Simulation summary

PBEsol predicts that Fe interstitial migration in cubic diamond (C) (path: the lowest for long-range travel, charge +1) has an Em of 1.68 eV.